- ZnO (P42/mmc): DFT (PBE) (remark: doubtful) density of electronic states g(E) within roughly 0.2 eV on either side of the Fermi level 0.043 states/eV per atom
- YInN2 (P4/mmm): AM05 (remark: doubtful) density of electronic states g(E) within roughly 0.2 eV on either side of the Fermi level 0.028 states/eV per atom